formula & system & method & remark & overall activation energy with desorption included, taken as the largest climb from any state to a later one [eV] \\
\hline
Ru(0001) with 4.0 I per nm² on its terrace & etch step *RuI + *I → RuI2(g) (the Ru is an adatom, and takes I from the terrace), 1.01 nm² cell & RPBE//r²SCAN+rVV10 & not checked against measurements; its electronic state is in doubt; the open-shell product is less sure & 3.75 \\